DFT results

rev-vdW-DF2 gives the band of the O-H stretch of weakly hydrogen-bonded OH bonded to Si (the highest in wavenumber of 3 such; one mode per cell) at the reacting site after the step Hf-O-H* + HfCl4 → Hf-O-HfCl3* + HCl (earlier: HfCl4 binds at O-H and loses Cl as HCl, then H2O replaces the grafted group's Cl with OH, releasing HCl (three times)) on α-cristobalite SiO2(101) with 4.9 single silanols per nm² (1.6 nm² cell) (remark: such values missed their lab check in r2SCAN+rVV10; the product may have lower forms) a harmonic wavenumber of 3600 cm^-1.